Task: estimate the r2SCAN+rVV10 result for Pt(100) [Fm-3m] on a Cu2S(101) [P4_32_12] substrate (remark: this method failed a lab check: work of separation).
Answer: work of separation 2.82 J/m2

Q: What does r2SCAN+rVV10 give for LaAlO3(01-12) [R-3c] on a Pd(100) [Fm-3m] substrate (remark: this method missed its lab check)?
A: The out-of-plane electronic dielectric constant of the film is 4.43.

Q: What does r2SCAN+rVV10 give for Fd-3m C(100) on Pa-3 MgSe2(100)?
A: The shortest film–substrate distance is 1.96 Å.

Task: estimate the r2SCAN+rVV10 result for Nb3Ge(111) [Pm-3n] on a MgI2(0001) [P-3m1] substrate (remark: this method failed a lab check: work of separation).
Answer: work of separation 0.67 J/m2

Q: What does r2SCAN+rVV10 give for LuIr2(111) [Fd-3m] on a CdTe(110) [F-43m] substrate?
A: The shortest film–substrate distance is 2.54 Å and the interfacial dipole energy is -0.07 eV.

Task: estimate the r2SCAN+rVV10 with HSE06 band edges result for Ni(111) bonded to LaInO3(100).
Answer: Schottky barrier height for electrons 1.64 eV

Task: estimate the HSE06+SOC result for AlPSb (81.25% Sb)/HgMgSe (6.25% Hg), strained to InAs (110) (remark: this method failed a lab check: barrier for electrons).
Answer: CBO (Hg0.0625Mg0.9375Se relative to AlP0.1875Sb0.8125) -0.538 eV

Task: estimate the HSE06+SOC result for In0.6875Al0.3125As/InAs0.25P0.75 on InP(110).
Answer: CBO (InAs0.25P0.75 relative to In0.6875Al0.3125As) -0.100 eV, VBO (In0.6875Al0.3125As relative to InAs0.25P0.75) 0.190 eV, calculated energy gap of In0.6875Al0.3125As 1.024 eV and calculated energy gap of InAs0.25P0.75 1.114 eV

Task: estimate the r2SCAN with HSE06 band edges result for a film of TiSb2 on SiGe(110) (remark: this method failed its lab check).
Answer: Schottky barrier height for electrons 0.67 eV and Schottky barrier height for holes 0.37 eV

Task: estimate the r2SCAN with HSE06 band edges result for a film of WB2 on SiGe(110) (remark: this method failed its lab check).
Answer: Schottky barrier height for electrons 0.63 eV and Schottky barrier height for holes 0.41 eV

Task: estimate the dielectric-dependent PBE0 result for a-La0.6Ga0.4O1.5 in contact with GaN (remark: a learned potential made the glass).
Answer: calculated insulator band gap 5.360 eV

Q: What does r2SCAN+rVV10 give for ZrB2(0001) [P6/mmm] on a WS2(0001) [P6_3/mmc] substrate?
A: The shortest film–substrate distance is 2.60 Å and the interfacial dipole energy is 0.18 eV.

Task: estimate the r2SCAN+rVV10 result for a bilayer of GaSiTe3 (remark: this method failed a lab check: work of separation).
Answer: work of separation 0.272 J/m2

Q: What does r2SCAN meta-GGA give for a film of MgY on GaN(10-10)?
A: The interfacial energy γ is -1.07 J/m2.

Q: What does r2SCAN+rVV10 give for Pm-3m KZnF3(100) on I-43m Ca4Al6O13(100)?
A: The work of separation is 1.52 J/m2, the shortest film–substrate distance is 1.74 Å and the interfacial dipole energy is 2.05 eV.

Q: What does r2SCAN meta-GGA give for the crystalline NiW/a-ZrO2 interface, interfacial oxygen 2 nm⁻² (remark: a learned potential made the glass; this method failed its lab check)?
A: The effective work function is 4.228 eV.

Q: What does r2SCAN+rVV10 with HSE06 band edges give for monolayer GeSe on In(001) (remark: this method failed a lab check: a barrier's change between two contacts, against spectra)?
A: The Schottky barrier height for electrons is 0.741 eV and the Schottky barrier height for holes is 1.13 eV.

Q: What does r2SCAN+rVV10 give for Pt(100) [Fm-3m] on a Ca4As2O(001) [I4/mmm] substrate (remark: this method failed a lab check: work of separation)?
A: The work of separation is 2.34 J/m2.

Task: estimate the r2SCAN+rVV10 result for ML MoSe2 in contact with PdTe2.
Answer: W_ad (unrelaxed) 0.294 J/m2, monolayer–substrate separation 3.463 Å, contact work function 4.802 eV and E_vac(with sheet) − E_vac(without sheet) -0.064 eV

Task: estimate the r2SCAN+rVV10 result for MgF2(101) [P4_2/mnm] on a BaGeO3(001) [P2_12_12_1] substrate.
Answer: work of separation 0.98 J/m2, shortest film–substrate distance 2.07 Å and interfacial dipole energy 1.75 eV

Q: What does r2SCAN meta-GGA give for Sc3Si5 on AlGaAs2(110)?
A: The interfacial energy γ is 0.17 J/m2.

Task: estimate the r2SCAN meta-GGA result for a film of ScZn12 on Si(001).
Answer: interfacial energy γ 0.93 J/m2

Task: estimate the r2SCAN+rVV10 result for YSi2(103) [I4_1/amd] on an Y2SiO5(11-1) [C2/c] substrate (remark: this method failed a lab check: work of separation).
Answer: work of separation 1.16 J/m2

Q: What does r2SCAN+rVV10 give for W(110) [Pm-3n] on a BeSe(110) [F-43m] substrate?
A: The shortest film–substrate distance is 2.41 Å and the interfacial dipole energy is -0.51 eV.

Q: What does r2SCAN meta-GGA give for a film of PdZn on 6H-SiC(0001)?
A: The interfacial energy γ is 1.71 J/m2.

Task: estimate the r2SCAN+rVV10 result for Cu3Sn(001) [Pmmn] on a CaZn2As2(10-11) [P-3m1] substrate.
Answer: shortest film–substrate distance 2.43 Å and interfacial dipole energy 0.68 eV

Q: What does r2SCAN meta-GGA give for crystalline Mo3NbN4 on amorphous Al2O3 with 4.5 O/nm² between them (remark: a learned potential made the glass)?
A: The Φ_m of the separated electrode is 5.535 eV.

Task: estimate the r2SCAN+rVV10 result for Ta2Se(001) [P4/nmm] on a SrBi2Ta2O9(100) [Cmc2_1] substrate.
Answer: shortest film–substrate distance 2.90 Å and interfacial dipole energy -1.05 eV

Task: estimate the a dielectric-dependent hybrid+SOC result for LaGaO3/SrHf0.25Ge0.75O3, strained to SrHf0.25Ge0.75O3 (001) (remark: this method failed a lab check: barrier for electrons).
Answer: CBO (SrHf0.25Ge0.75O3 relative to LaGaO3) -1.238 eV

Q: What does r2SCAN+rVV10 give for Ni3P(110) [I-4] on a ZnF2(110) [P4_2/mnm] substrate (remark: this method failed a lab check: work of separation)?
A: The work of separation is 0.62 J/m2.

Q: What does r2SCAN with HSE06 band edges give for NbC on H-terminated diamond(111) (remark: this method failed its lab check)?
A: The Schottky barrier height for electrons is 4.58 eV and the Schottky barrier height for holes is 0.72 eV.

Task: estimate the r2SCAN meta-GGA result for a film of HfAl3 on 6H-SiC(0001).
Answer: interfacial energy γ 1.80 J/m2